Calculated properties

Q: What does HSE give for FeRhPtAu5 (Pmm2)?
A: The enthalpy of formation is 0.00 eV atom⁻¹.

Task: estimate the r²SCAN+D3(BJ)-ATM+SOC result for Ga5N3As2 (C2).
Answer: enthalpy of formation -0.37 eV atom⁻¹

Q: What does MACE-MPA-0 (machine-learned potential) give for TiCoNi4Al8 (P2/m)?
A: The enthalpy of formation is -0.53 eV atom⁻¹.

Q: What does RPA@r²SCAN give for TiCu4Cd (F-43m)?
A: The enthalpy of formation is -0.07 eV atom⁻¹.

Task: estimate the DFT-LDA result for ordered HfPdSi0.5Ge1.5 (Amm2) (remark: doubtful: it includes the strain energy of another functional's geometry).
Answer: enthalpy of formation -0.48 eV atom⁻¹

Q: What does r²SCAN give for U2Ni3Al (P63/mmc) (remark: doubtful)?
A: The enthalpy of formation is -0.36 eV atom⁻¹.

Q: What does GGA-PBEsol give for Mg2Pt9Au (P4/mmm)?
A: The enthalpy of formation is -0.37 eV atom⁻¹.

Task: estimate the GGA-PBEsol result for IrAg2Ni (I4/mmm).
Answer: enthalpy of formation 0.47 eV atom⁻¹

Q: What does SevenNet-0 (machine-learned potential) give for Fe3PtNi2 (Cmmm)?
A: The enthalpy of formation is -0.08 eV atom⁻¹.

Task: estimate the AM05 result for TiPdNiGa (F-43m).
Answer: enthalpy of formation -0.60 eV atom⁻¹

Q: What does BEEF-vdW give for Co2MgSi (Fm-3m)?
A: The enthalpy of formation is -0.30 eV atom⁻¹.

Task: estimate the r²SCAN result for ScCoBC (Pm) (Pm order with 100% unlike pairs).
Answer: enthalpy of formation -0.39 eV atom⁻¹